Relaxed structures from a DFT study of these cases:
- bulk tetragonal (P42/nmc) Hf0.5Zr0.5O2; ordered alloy, clamped to the polar phase's lattice in its (100) plane, pseudocubic indices, fourfold axis in the plane along the polar phase's long axis
- bulk rutile RuO2; stress-free
- a shorted capacitor of tetragonal (P42/nmc) Hf0.5Zr0.5O2 (100) between O-ended RuO2(100) electrodes; 8 cation planes thick, ordered alloy, clamped to the polar phase's lattice, pseudocubic indices, fourfold axis in the plane along the polar phase's long axis, rutile RuO2 strained to fit the film, abrupt single-domain model

They can include metastable forms, forms that only their symmetry keeps from distorting, and reference structures, such as a clean host or a free molecule. Many lattices were held, and may come from another functional. Learned potentials proposed many of the starting structures, and made any amorphous part.

A periodic stack of film and electrode (24 Hf, 156 O, 30 Ru and 24 Zr atoms), relaxed in r2SCAN+rVV10 with its third lattice vector free:
234
Lattice="5.2453 0 0 0.0046 15.1053 0 -0.6539 -3.5639 32.1489" pbc="T T T"
Zr 3.106 12.865 0.049
Hf 0.458 15.067 0.029
Zr 3.051 2.523 0.122
O 3.544 6.29 0.871
O 1.453 11.539 0.988
O 1.508 1.359 1.133
O 1.637 3.878 1.09
O 3.99 8.902 1.097
O 1.384 9.031 1.145
O 0.858 6.482 1.226
O 4.542 13.914 1.219
O 4.297 3.854 1.336
O 4.151 1.308 1.428
O 1.924 13.982 1.422
O 4.174 11.465 1.462
Zr 2.711 10.175 2.285
Hf 0.338 2.606 2.39
Zr 2.565 5.221 2.405
Hf 0.023 7.907 2.478
Hf 0.463 12.695 2.511
Zr 2.876 0.234 2.64
O 2.055 11.697 3.539
O 0.964 4.145 3.577
O 4.215 6.617 3.626
O 1.607 6.663 3.607
O 1.833 1.629 3.682
O 1.162 9.183 3.654
O 3.821 9.169 3.733
O 1.259 14.154 3.824
O 4.497 1.662 3.929
O 3.552 4.228 3.905
O 3.903 14.233 3.928
O 4.69 11.807 4.017
Hf -0.02 5.301 4.909
Zr 2.713 7.75 4.944
Hf 0.179 0.209 5.098
Zr 2.867 2.743 5.112
Hf 0.138 10.258 5.1
Zr 2.93 12.794 5.052
O 1.097 6.552 6.134
O 3.737 6.475 6.178
O 1.696 9.043 6.229
O 1.304 11.547 6.219
O 1.276 1.475 6.297
O 1.7 3.993 6.254
O 4.379 3.986 6.299
O 4.325 8.979 6.267
O 3.898 1.476 6.401
O 3.923 11.516 6.365
O 1.82 14.032 6.359
O 4.448 14.061 6.397
Hf 0.187 2.719 7.55
Zr 2.76 5.216 7.51
Hf 0.186 7.746 7.533
Zr 2.798 10.24 7.527
Zr 2.81 0.201 7.619
Hf 0.288 12.759 7.555
O 1.777 6.601 8.641
O 1.74 1.48 8.838
O 1.182 4.029 8.784
O 3.795 4.002 8.832
O 4.392 6.494 8.766
O 3.857 9.03 8.785
O 1.211 9.06 8.764
O 1.815 11.569 8.773
O 3.843 -0.974 8.947
O 4.407 1.526 8.916
O 4.447 11.593 8.865
O 1.21 14.056 8.876
Zr 2.81 7.739 10.043
Hf 0.148 0.192 10.128
Zr 2.782 2.709 10.113
Hf 0.103 5.2 10.068
Hf 0.192 10.274 10.061
Zr 2.829 12.795 10.112
O 1.184 6.537 11.156
O 1.674 3.982 11.329
O 3.854 6.479 11.318
O 1.771 9.013 11.332
O 4.419 8.991 11.256
O 1.256 11.526 11.315
O 1.77 -1.083 11.407
O 1.155 1.452 11.395
O 3.778 1.486 11.443
O 4.339 3.965 11.357
O 3.91 11.551 11.382
O 4.391 -1.017 11.474
Zr 2.771 5.199 12.53
Hf 0.238 7.759 12.566
Zr 2.821 10.283 12.567
Hf 0.258 12.796 12.601
Zr 2.753 0.195 12.739
Hf 0.072 2.653 12.66
O 1.868 6.668 13.564
O 3.92 9.014 13.721
O 1.822 11.597 13.836
O 1.102 -0.964 13.868
O 4.329 1.43 13.948
O 1.647 1.516 13.914
O 1.094 4.039 13.907
O 3.71 3.95 13.872
O 4.443 6.531 13.915
O 1.286 9.044 13.885
O 4.445 11.584 13.937
O 3.757 -1.013 14.084
Zr 2.865 7.741 15.016
Hf 0.235 10.298 15.086
Zr 2.514 2.772 15.22
Hf -0.027 5.152 15.188
Hf 0.061 0.123 15.253
Zr 2.918 12.676 15.286
O 1.334 6.464 16.062
O 4.361 8.977 16.166
O 3.938 4.032 16.328
O 1.735 -1.148 16.373
O 3.634 1.458 16.395
O 1.427 11.392 16.353
O 1.253 3.934 16.537
O 3.946 6.544 16.541
O 1.746 8.897 16.475
O 4.091 11.463 16.542
O 1.054 1.405 16.563
O 4.338 -1.109 16.666
Hf 0.272 7.792 17.481
Hf -0.281 2.699 17.57
Zr 2.564 5.333 17.572
Zr 2.928 10.071 17.708
Hf 0.423 12.62 17.681
Zr 2.733 0.127 17.776
O 3.05 3.646 18.612
O 0.98 6.228 18.596
O 0.927 -0.857 18.693
O 4.212 8.841 18.69
O 2.23 11.667 18.715
O 4.461 1.153 18.752
O 1.532 8.797 19.048
O -0.335 11.41 19.19
O 3.491 6.169 19.268
O 1.941 1.353 19.395
O 0.193 3.571 19.403
O 3.285 -1.074 19.496
Ru 1.899 7.024 20.197
Ru 0.018 9.616 20.199
Ru 0.27 1.817 20.322
Ru 3.737 4.42 20.255
Ru 3.387 12.184 20.255
Ru 1.691 -0.335 20.408
O 2.114 5.248 21.032
O 0.276 7.826 21.003
O 3.632 10.353 21.016
O 1.821 -2.187 21.146
O 3.894 2.673 21.137
O 0.046 0.134 21.272
O 2.88 7.806 21.627
O 1.038 10.324 21.64
O 4.437 -2.335 21.748
O 4.689 5.277 21.665
O 1.226 2.737 21.752
O 2.748 0.222 21.896
Ru 1.068 4.55 22.52
Ru 4.514 7.085 22.488
Ru 2.662 9.572 22.516
Ru 2.797 2.015 22.621
Ru 0.839 12.051 22.58
Ru 4.318 -0.593 22.714
O 2.677 3.831 23.402
O 0.901 6.341 23.355
O 4.31 8.854 23.363
O 2.479 11.328 23.415
O 0.709 -1.316 23.506
O 4.342 1.221 23.515
O 0.048 3.807 24.003
O 3.522 6.369 24.002
O 1.679 8.848 24.038
O 3.334 -1.327 24.141
O 1.735 1.252 24.067
O -0.148 11.303 24.07
Ru 1.741 -0.553 24.943
Ru 0.154 2.025 24.885
Ru 3.69 4.594 24.852
Ru 1.881 7.072 24.868
Ru 0.037 9.54 24.908
Ru 3.465 12.003 24.952
O 3.813 2.818 25.675
O 2.063 5.309 25.715
O 0.239 7.768 25.731
O 1.851 -2.335 25.825
O 0.163 0.218 25.773
O 3.635 10.229 25.78
O 2.806 0.25 26.314
O 1.195 2.803 26.302
O 4.462 -2.356 26.421
O 4.69 5.281 26.368
O 2.85 7.761 26.41
O 0.995 10.266 26.442
Ru 2.83 2.079 27.097
Ru 4.344 -0.549 27.223
Ru 1.085 4.551 27.202
Ru 4.5 7.04 27.247
Ru 2.636 9.529 27.292
Ru 0.825 12.036 27.318
O 4.383 1.25 27.929
O 2.739 3.837 28.031
O 0.661 -1.259 28.118
O 0.894 6.298 28.099
O 4.261 8.795 28.143
O 2.443 11.309 28.185
O 1.842 1.348 28.525
O 0.101 3.695 28.64
O 3.238 -1.214 28.702
O 3.544 6.269 28.751
O 1.632 8.777 28.773
O -0.232 11.333 28.809
Ru 0.212 1.843 29.386
Ru 1.636 -0.315 29.529
Ru 3.79 4.463 29.529
Ru 3.386 -2.942 29.601
Ru 1.896 6.98 29.57
Ru 0 9.513 29.59
O 3.882 2.629 30.297
O 2.165 5.161 30.418
O 1.736 -2.059 30.512
O -0.004 0.207 30.473
O 0.263 7.711 30.469
O 3.692 10.397 30.747
O 2.774 0.448 31.033
O -0.362 5.041 31.02
O 0.992 2.426 31.081
O 1.028 10.307 31.092
O 4.179 -2.106 31.169
O 2.955 7.612 31.158
Zr 1.62 4.035 32.031
Hf 4.472 1.588 32.067
Hf -0.627 6.749 32.102
